a-In-Zn-O (cation ratio In:Zn = 1:3), O atom (neighbours In at 2.03 Å (which has 6 O), In at 2.07 Å (5 O), In at 2.10 Å (6 O)), defect-free, quenched sample 7, 1 eV broadening, energy scale calibrated to ZnO's measured peak | r2SCAN with half a core hole (remark: such values missed their lab check; a learned potential made the glass) | O K-edge absorption onset at a cross section of 0.25 Mb: 531.17 eV | absorption-weighted mean photon energy ⟨E⟩ at the O K edge from 528 to 548 eV: 538.63 eV | E_peak (O K-edge XAS, peak 1 of 3): 533.7 eV | hν at the 2nd of 3 O K-edge absorption maxima: 539.4 eV | energy of the 3rd of 3 peaks in the O K-edge XAS spectrum: 546.8 eV
amorphous In2O3, O atom (neighbours In at 2.13 Å (which has 6 O), In at 2.19 Å (6 O), In at 2.25 Å (6 O), In at 2.28 Å (6 O)), defect-free, quenched sample 7, 1 eV broadening, energy scale calibrated to ZnO's measured peak | LAK with a full core hole on r2SCAN geometries (remark: such values missed their lab check; a learned potential made the glass) | O K-edge absorption onset at a cross section of 0.25 Mb: 531.43 eV | absorption-weighted mean photon energy ⟨E⟩ at the O K edge from 528 to 548 eV: 538.13 eV | E_peak (O K-edge XAS, peak 1 of 2): 533.3 eV | hν at the 2nd of 2 O K-edge absorption maxima: 537.9 eV
monoclinic HfO2 (P21/c), complex formed by a Sn atom occupying a Hf lattice site and the O self-interstitial, charge +1, spin 1/2, about C1 symmetry, nucleus: O with 1 Sn at 2.03 Å, 2 Hf at 2.08 to 2.13 Å and 1 O at 2.32 Å, 2.32 Å from the atom with the most spin | PBEsol on HSE06 geometries | isotropic ¹⁷O hyperfine constant A_iso: -10.2 MHz | ¹⁷O dipolar hyperfine coupling T (A∥ = a_iso + 2T): -14.3 MHz | nuclear quadrupole coupling constant of ¹⁷O: -3.81 MHz | N↑ − N↓ in the atom's Voronoi cell: 0.088 electrons
monoclinic Ga2O3, complex formed by a F atom occupying an O lattice site and a Li atom occupying a Ga lattice site, charge +2, spin 3/2, on the Ga site with 4 O at a mean 1.84 Å and the O site with 4 Ga at a mean 2.01 Å, about Cs symmetry, nucleus: Ga with 4 O at 1.82 to 1.89 Å, 3.55 Å from the atom with the most spin, mean of 2 alike | r2SCAN on HSE06 geometries (remark: the ground state is unsure; the isotropic part lacks core polarization; in a test radical the isotropic part was over 25% off the all-electron value) | Fermi contact term for ⁶⁹Ga: -26.3 MHz | ⁶⁹Ga anisotropic hyperfine parameter b (A∥ = a + 2b): 0.44 MHz
amorphous Si3N4 with 4.3 NH2 and 4.3 NH per nm², band of the antisymmetric N-C stretch of CH3 bonded to N (mixed with the rock of CH3 bonded to N; the higher in wavenumber of 2 such; 3 modes per cell) at the reacting site after the step N-H* + Hf(NMe2)4 → N-Hf(NMe2)3* + HNMe2, 1.2 nm² cell | r2SCAN+rVV10 (remark: such values missed their lab check in r2SCAN+rVV10; one small patch, and a learned potential made the glass; the product may have lower forms) | minimum harmonic wavenumber among the band's modes: 1134 cm⁻¹ | harmonic frequency ω of the band's highest-frequency mode: 1167 cm⁻¹
ScAl7N8 (Cm), Bi on Sc's site, an ordered alloy | r2SCAN with HSE06 band edges | ZPL (h⁺ capture at q = 0): 2.93 eV | E_rel (h⁺ capture at q = 0): 0.82 eV | ⟨ħω⟩ (h⁺ capture, initial q = 0): 58 meV | lower bound on the electron–phonon coupling strength (Huang–Rhys S) for hole capture at defect charge 0: 14.0 | classical hole capture barrier from the configuration coordinate diagram (initial charge 0): 1.38 eV | 300 K emission peak width (FWHM) for capture of a VBM hole by the 0 charge state: 0.57 eV
a-HfO2/ML-MoS2, Cl on S's site with added H (charge +2; 0.6 Å into the monolayer MoS2 from the interface; nearest its centre are Cl at 1.5 Å, H at 1.5 Å and O at 1.9 Å) in a stack | PBEsol on HSE06+D3(BJ) geometries (remark: atoms' shifts narrowly missed their lab check; one small model of the interface) | initial-state contribution to the defect-induced Mo 3d binding-energy shift of an atom 3.2 Å from the defect's center: 0.66 eV | initial-state contribution to the defect-induced Mo 3d binding-energy shift of an atom 3.9 Å from the defect's center: 0.65 eV | initial-state contribution to the defect-induced S 2p binding-energy shift of an atom 3.9 Å from the defect's center: 0.40 eV | initial-state contribution to the defect-induced Hf 4f binding-energy shift of an atom 4.0 Å from the defect's center: 0.50 eV | initial-state contribution to the defect-induced O 1s binding-energy shift of an atom 4.0 Å from the defect's center: 0.23 eV | initial-state contribution to the defect-induced O 1s binding-energy shift of an atom 4.1 Å from the defect's center: 0.23 eV
reaction Cu(hfac)2* + O* → Cu(hfac)* + CF3C(O)2CHC(CF3)O* on Cu(111), hfac: hexafluoroacetylacetonate | harmonic transition-state theory on rev-vdW-DF2 (remark: this method missed its lab check on barriers; only an estimate, as no saddle converged) | log10 of the forward rate coefficient in s⁻¹ per surface site at 200 °C, for unit coverages of the reactants: 3.8 | log10 of the forward rate coefficient in s⁻¹ per surface site at 300 °C, for unit coverages of the reactants: 5.2 | log10 of the forward rate coefficient in s⁻¹ per surface site at 400 °C, for unit coverages of the reactants: 6.2 | common logarithm of the rate constant of the back reaction in s⁻¹ per site, at 300 °C and unit coverages: 5.9
amorphous La2Hf2O7, reaction Hf-O + H2 → Hf-H + H-O of one molecule with one Hf-O bond, at one 1.98 Å bond picked for a low transition state, with the attacked Hf bonded to 6 O, and the leaving O to 1 Hf and 2 La at angles of 106° and 128° to the bond | r2SCAN+rVV10 (remark: not checked against measurements; a learned potential made the glass; the search is unsure in glasses with a metal; the energy may include a settling of the glass) | insertion energy of the intact molecule from the gas phase to a site beside the bond in the empty glass: 0.21 eV
the reaction Ni(CO)* → Ni* + CO* on Al-terminated NiAl(100) | rev-vdW-DF2 (remark: the barrier may be too low, as DFT didn't follow the whole path) | Ni–C distance in the transition state, breaking bond: 2.65 Å | ν_imag of the transition state (magnitude, slab frozen): 123 cm⁻¹ | net atomic Bader charges summed over the adsorbate in the transition state: -2.34 e | ZPE difference between transition state and initial state: -0.05 eV
[Au(NO3)(OH)(H2O)2]⁺ cation in water, square planar, singlet, ligand bound by 1 O; ligand, in any protonation state: nitrate | ωB97M-V/SMD//B3LYP-D4 with no outer waters | Au–O(ligand) Wiberg bond index: 0.45 | WBO(Au–OH): 0.62 | minimum Au–water Wiberg bond order: 0.27 | highest Wiberg bond index (WBI) between Au and a coordinated water molecule: 0.33
low-cristobalite SiO2(101) (single-silanol coverage: 4.9 nm⁻²), band of the Si-O stretch of OH bonded to Si (mixed with the bend of OH bonded to Si; motion of the slab's own bonds; the lower in wavenumber of 2 such; 2 modes per cell) at the reacting site before the step O-MoCl4* + BEt3 → O-MoEtCl3* + BEt2Cl (earlier: MoCl5 binds at O-H and loses Cl as HCl), 1.6 nm² cell | r2SCAN+rVV10 (remark: such values missed their lab check in r2SCAN+rVV10) | minimum harmonic wavenumber among the band's modes: 906 cm⁻¹ | harmonic frequency ω of the band's highest-frequency mode: 913 cm⁻¹
zinc-blende SiC (3C, F-43m) with 3.12% O substitution on the C sublattice (1.5×10²¹ dopants/cm³), periodic array of neutral dopants, at the undoped r2SCAN lattice, site symmetry 3m, no spin-orbit coupling | TASK on r2SCAN geometries (remark: not checked against measurements; another form is close in energy, and other methods may prefer it) | impurity potential seen by electrons 0.00 eV from EC at a crystal momentum transfer of 1.44 Å⁻¹ (rms matrix element × V_cell): 150 eV Å³
amorphous InGaZnO_x (In/Ga/Zn molar ratio 10/1/1), In atom (bonded to 4 O; to 5 O without the defect; 2.14 Å from the defect) at an O vacancy (charge +2; the missing O was bonded to 4 In; nearest metals In at 2.1 Å, In at 2.4 Å, In at 2.4 Å, In at 2.7 Å and In at 3.6 Å) | HSE06 on r2SCAN geometries (remark: such values missed their lab check, which had only other elements; a learned potential made the glass) | ¹¹⁵In quadrupole coupling C_Q (eQV_zz/h): 380 MHz
hydrogenated amorphous Si network (H12Si108) in which 10% of the atoms are H, reaction Si-H + HBr → Si-Br + H2 of one molecule with one Si-H bond, at one 1.5 Å bond picked as typical, with the attacked Si bonded to 2 H and 2 Si, and the leaving H to 1 Si, in the product | r2SCAN+rVV10 (remark: a learned potential made the glass; the molecule splits at another bond first) | distance of the molecule's bromine atom from the attacked silicon atom: 2.22 Å
monoclinic ZrO2 (P21/c), complex formed by a Mg atom occupying a Zr lattice site and a Ta atom occupying a Zr lattice site, charge -2, spin 1/2, about C1 symmetry | r2SCAN on HSE06 geometries | net unpaired spin on all magnesium atoms combined: 0.00 electrons | net unpaired spin on all oxygen atoms combined: 0.24 electrons | net unpaired spin on all tantalum atoms combined: 0.57 electrons | net unpaired spin on all zirconium atoms combined: 0.18 electrons
fourth transition state in the aqueous cleavage of the Si-N bond of SiF3-NHSi(NH2)3 (a cluster model of silicon nitride) by water, 3 further explicit waters, in pure water, associative path; at this point: Si-N breaks and H transfer | ωB97M-V/SMD//B3LYP-D4 | Wiberg index of the scissile Si–N bond to the leaving group: 0.37 | IAO-derived charge of the silicon center: 1.98 e | IAO charge on the leaving N: -0.97 e
Si0.5Ge0.5(100) (2×1), H-capped on every dimer atom, with 6.5 nm⁻² of the H exchanged for F, recoil ejection of F from the surface, kick along the outward normal to the F atom, which has 1 F-Si bond to the surface and is outermost, 1.22 nm² cell at 0 K | r2SCAN molecular dynamics (remark: not checked against measurements; may be off, as the trajectory didn't conserve energy well) | estimated outward kinetic energy of the ejected F3Si after a recoil of 4.745 eV: 0.03 eV
InGaZnO4 (P2/m), complex formed by Zn on the Ga site and a Ga vacancy, with its cations ordered, net spin 3 μB at charge +1 and 2 μB at charge 0, in a metastable form at charge +1 | HSE06 hybrid DFT (remark: the same atoms are lower as another defect; such values missed their lab check) | reorganization energy in charge state +1, from the optimized geometry of charge state 0: 0.59 eV | HR factor, q = +1, starting at the q = 0 geometry: 19 | effective phonon energy at charge +1, +1/0 configuration coordinate: 22 meV | reorganization energy in charge state 0, from the optimized geometry of charge state +1: 0.98 eV | HR factor, q = 0, starting at the q = +1 geometry: 29 | effective phonon energy at charge 0, +1/0 configuration coordinate: 29 meV
α-Al2O3 (R-3c), complex formed by a Si atom occupying an Al lattice site and a Si atom occupying an Al lattice site, charge -1, spin 1/2, about C3 symmetry, nucleus: Si with 3 O at 1.63 Å and 1 Si at 2.15 Å, part of the defect, 2.15 Å from the atom with the most spin | HSE06 hybrid DFT (remark: this charge is never the stable one; the isotropic part lacks core polarization) | ²⁹Si a_iso: -7.47 MHz | ²⁹Si dipolar hyperfine coupling T (A∥ = a_iso + 2T): -1.17 MHz
BaSnO3 (Pm-3m), cubic perovskite structure, in tension along [111], other stresses relaxed | r2SCAN meta-GGA (remark: past the first instability in r2SCAN) | minimum acoustic wave modulus ρv_min² (12.5% strain in tension): 58.3 GPa | minimum acoustic wave modulus ρv_min² (20% strain in tension): 36.8 GPa | minimum acoustic wave modulus ρv_min² (30% strain in tension): 16.1 GPa
near-interface Si vacancy in SiO2/Si0.75Ge0.25(110) with the Si0.75Ge0.25 strained to match Si, 2.6 Å into the Si0.75Ge0.25 from interface 2, at a site bonded to 2 Ge + 2 Si | HSE06 hybrid DFT (remark: one site in one model; this method missed its lab check) | vertical charge transition level above the Si0.75Ge0.25 VBM (charge -1 → -2): 1.07 eV | energy gained by relaxing the defect in charge state -2 from the geometry of charge state -1: 0.22 eV | vertical charge transition level above the Si0.75Ge0.25 VBM (charge -2 → -1): 0.66 eV | energy gained by relaxing the defect in charge state -1 from the geometry of charge state -2: 0.19 eV | mass-weighted distortion ΔQ (-1/-2): 2.8 amu^½ Å
Ti (P63/mmc), dissolved Zn | RPBE on r2SCAN geometries (remark: the same calculation in r2SCAN missed its lab check) | equilibrium interstitial diffusion activation energy Q, measured from its lowest-energy site: 2.76 eV
Si(110), with one H on each top Si atom, etch step (*Si)(*SiH)Si(OH)2 + H2O(g) + H2O(g) → (*Si)Si(OH)3 + *SiH2 + H2O(g) (H2O breaking the Si-Si chain bond, with a second H2O as the proton's relay; once the site has reacted with 1 H2O), 1.25 nm² cell | r2SCAN+rVV10 (remark: its k-points omit Γ, so the gap may be too wide) | highest occupied level of the slab relative to the vacuum level before reaction: -5.18 eV | energy of the lowest unoccupied state of the initial slab, referenced to vacuum: -3.14 eV | highest occupied eigenvalue of the reacted slab, referenced to the vacuum level, with no gas-phase products present: -5.00 eV
HfZrO4 (Pc), complex formed by an Y atom occupying a Zr lattice site and H in an interstitial position, polar orthorhombic phase, Hf and Zr in alternate (001) planes, charge -1, spin 1/2, about C1 symmetry, nucleus: O with 2 Hf at 2.13 to 2.28 Å and 2 Zr at 2.14 to 2.21 Å, 2.21 Å from the atom with the most spin | r2SCAN on HSE06 geometries (remark: this charge is never the stable one; in a test radical the isotropic part was over 25% off the all-electron value) | isotropic ¹⁷O hyperfine constant A_iso: -15.4 MHz | ¹⁷O dipolar hyperfine coupling T (A∥ = a_iso + 2T): -6.13 MHz
hydroxylated wurtzite ZnO(0001), with 5.6 bridging OH per nm², ordered monolayer of the silanetriol C18H40O3Si (O-H* + R-Si(OH)3 → O-Si(OH)2R* + H2O, R = octadecyl), 3.7 molecules per nm², 2 per cell | r2SCAN+rVV10 on rev-vdW-DF2 geometries (remark: this kind of calculation missed its lab check; the polar slab has an unscreened field; such changes were mostly too negative; the silanes aren't cross-linked; protons moved, so the layer isn't quite the equation's product; includes a rearrangement of the surface) | work function change upon coating (vacuum level shift, no band bending): 2.25 eV
aqueous conversion of [Pt(C2H6NO)(H2O)2]⁺ (square planar, singlet, ligand bound by 1 alcohol O and 1 amine N) to [Pt(C2H7NO)(OH)(H2O)2]⁺ (square planar, singlet, ligand bound by 1 amine N, protonated at alcohol O), balanced by liquid water; ligand, in any protonation state: ethanolamine | PBE0-D3(BJ)/SMD//B3LYP-D4 with no outer waters (remark: not checked against measurements) | standard Gibbs energy change at 25 °C: 11.2 kJ mol⁻¹
clean Ru(0001), surface Ru atom (bonded to 9 Ru, and to N of the adsorbate; 0.1 Å above the adsorbate-free surface's top heavy atom; one of 3 alike) beside intact adsorbed Ta(NtBu)(NEt2)3, coverage 0.63 per nm² | RPBE ΔSCF on r2SCAN+rVV10 geometries (remark: its lab check passed, but had no case like this) | Ru 3d5/2 core-level binding energy (CLBE, Fermi-level reference, aligned to one measured peak): 279.81 eV | XPS chemical shift of Ru 3d5/2 from the substrate component: -0.19 eV
the first transition state in the aqueous cleavage of the Si-N bond of SiF3-NHSiH3 (a cluster model of silicon nitride) by H3PO4, 2 further explicit waters, etchant at 1 mol/L, associative path; at this point: Si-O forms | B3LYP-D4/C-PCM | Si–N(leaving group) distance: 1.668 Å | abs(ν_imag): 35 cm⁻¹ | Si···O distance for the bond being formed: 2.711 Å | angle between the incoming and leaving groups at the reaction center: 78 °
adsorbed Rh(CH2CHCH2)3 on Rh(111) with preadsorbed N at 3.8 atoms/nm², 1.57 nm² cell | r2SCAN+rVV10//rev-vdW-DF2 (remark: the same calculation in rev-vdW-DF2 missed its lab check on clean surfaces; the slab's lower magnetic state isn't used) | adsorption energy E_ads (negative = bound): -1.83 eV
SiHI2 on Si-terminated TaSi2(10-12) with 7.9 preadsorbed CH3O per nm², 1.53 nm² cell | optB88-vdW//rev-vdW-DF2 (remark: the same calculation in rev-vdW-DF2 missed its lab check on clean surfaces; the surface itself rearranges; the layer rearranges into a lower form than its reference; an adsorbed state may be short-lived; the search may have missed a lower arrangement of the layer; may include a further rebuilding of the surface) | coverage-induced change in adsorption energy from the clean surface (positive if weaker): 1.02 eV
bare Co(0001), Cl atom (bonded to Ti, and to 2 Co of the surface; one of 2 alike) of intact adsorbed TiCl4, coverage 1.19 per nm² | PBEsol ΔSCF on r2SCAN+rVV10 geometries (remark: not checked against measurements) | BE(Cl 2p3/2) + Φ(adsorbate-free surface) − BE(Cl 2p3/2, Cl bonded to Ti in TiCl4 gas): -1.97 eV